Calculated properties

We ran GGA-PBEsol on Cu5FBr4 (I4/mmm) and found that its mean density of states in a window of roughly ±0.2 eV centred on EF is 0.093 states/eV per atom.
We ran r²SCAN on TaNbO4 (Cmmm) and found that its mean density of states in a window of roughly ±0.2 eV centred on EF is 0.453 states/eV per atom.
We ran DFT-LDA on FeCo2Pt (Pmm2) (under uniaxial strain of +2.4% in the [010] direction) and found that its mean density of states in a window of roughly ±0.2 eV centred on EF is 1.003 states/eV per atom, its spin polarization P close to the Fermi level is -49.12 % and its maximum local spin moment is 2.635 μ_B.
When BaSi2 (barium disilicide) (R-3m) (lattice parameters set to CaSi2 values) is calculated with DFT-LDA (remark: doubtful: the cells may differ in a second way, such as a distortion that only some of them made, so their differences needn't come from the stated change), the mean density of states in a window of roughly ±0.2 eV centred on EF is 0.239 states/eV per atom.
When LaCu2 (P6/mmm) is calculated with r²SCAN, the mean density of states in a window of roughly ±0.2 eV centred on EF is 0.598 states/eV per atom and the mean Fermi speed is 5.622 10⁵ m/s.
When TiMoN2 (P-3m1) is calculated with GGA-PBEsol (remark: doubtful: the k-mesh, or the interpolation on it, may be too coarse), the mean density of states in a window of roughly ±0.2 eV centred on EF is 0.269 states/eV per atom.
When SiTa (I-4m2) is calculated with vdW-DF-cx, the mean density of states in a window of roughly ±0.2 eV centred on EF is 0.501 states/eV per atom.
When La2AgCuGe4 (P-4m2) is calculated with GGA-PBE, the mean density of states in a window of roughly ±0.2 eV centred on EF is 0.784 states/eV per atom.
We ran DFT-LDA on WHfS2Se2 (P3m1) and found that its mean density of states in a window of roughly ±0.2 eV centred on EF is 0.169 states/eV per atom.
We ran PW91 on MgRuAs2 (R3m) and found that its mean density of states in a window of roughly ±0.2 eV centred on EF is 0.920 states/eV per atom and its mean Fermi speed is 3.276 10⁵ m/s.
We ran GGA-PBEsol on RuNi3Ge2Si2 (Pm) (biaxially strained by -2% in the (001) plane) and found that its mean density of states in a window of roughly ±0.2 eV centred on EF is 0.239 states/eV per atom, its E_strained − E_unstrained is 9.927 meV/atom and its avg. in-plane stress (+ = tension) is -6.198 GPa.
When tetragonal CsO2 (I4/mmm) (-2.4% biaxial strain in the (001) plane) is calculated with GGA-PBEsol, the mean density of states in a window of roughly ±0.2 eV centred on EF is 2.090 states/eV per atom, the mean Fermi speed is 1.014 10⁵ m/s, the E_strained − E_unstrained is 6.122 meV/atom and the avg. in-plane stress (+ = tension) is -1.640 GPa.
We ran PW91 on alpha-gallium and found that its mean density of states in a window of roughly ±0.2 eV centred on EF is 0.205 states/eV per atom.
When Pb2Zr2Se3Te3 (Amm2) is calculated with rev-vdW-DF2, the mean density of states in a window of roughly ±0.2 eV centred on EF is 0.225 states/eV per atom.
Measurements on CrSb (P63/mmc) find an ordered moment of 2.7 μB (for Cr, 298 K, neutron diffraction). When NiAs-type chromium antimonide is calculated with r²SCAN, the mean density of states in a window of roughly ±0.2 eV centred on EF is 0.470 states/eV per atom, the mean Fermi speed is 4.491 10⁵ m/s, the spin polarization P close to the Fermi level is 74.88 % and the maximum local spin moment is 3.378 μ_B.
When NbNiSi (F-43m) is calculated with GGA-PBEsol, the mean density of states in a window of roughly ±0.2 eV centred on EF is 0.895 states/eV per atom and the mean Fermi speed is 3.240 10⁵ m/s.